* Mg3N2 (R-3c): HSE06 calculated energy gap 2.34 eV; vs expt.: Mg3N2 (anti-bixbyite, Ia-3): band gap 2.8 eV
* orthorhombic AlSiP3 (Pnma, orthorhombic), (100) surface, 11.7 Å thick: WC (remark: doubtful: the cells may differ in a second way, such as a distortion that only some of them made, so their differences needn't come from the stated change) E_vac − E_VBM 5.01 eV